Calculated properties

r2SCAN+rVV10 run on trigonal In₂AsTe (P3̄m1, no. 164) finished: volume = 32.2 Å³/atom
r2SCAN+rVV10 run on trigonal Pt₃Bi₄Te₂ (P31m, no. 157) finished: volume = 26.3 Å³/atom
DFT (r2SCAN) run on orthorhombic YGe₃ (Cmcm, no. 63) finished: volume = 20.7 Å³/atom
DFT (r2SCAN) run on Th2ZrO6 (Immm) finished: volume = 13.4 Å³/atom
DFT (r2SCAN) run on cubic Mg₂₆TiO₂₇ (Fm3̄m, no. 225) finished: volume = 9.4 Å³/atom
DFT (r2SCAN) run on orthorhombic ZnGaON (Pmn2₁, no. 31) finished: volume = 12.1 Å³/atom
DFT (r2SCAN) run on tetragonal ZnSi₃C₂N₂ (P4̄m2, no. 115) finished: volume = 10.3 Å³/atom
r2SCAN+rVV10 run on orthorhombic Ba₂PdS₂F₂ (Cmcm, no. 63) finished: volume = 22.7 Å³/atom
DFT (r2SCAN) run on trigonal NdPmF₆ (P321, no. 150) finished: volume = 12.7 Å³/atom
DFT (r2SCAN) run on trigonal Tl₂WO₄ (P3̄m1, no. 164) finished: volume = 20.0 Å³/atom
HSEsol run on orthorhombic LiMg₃InO₅ (Cmcm, no. 63) finished: volume = 9.6 Å³/atom
r2SCAN+rVV10 run on tetragonal Mg₂TiO₂N (I4/mmm, no. 139) finished: volume = 9.4 Å³/atom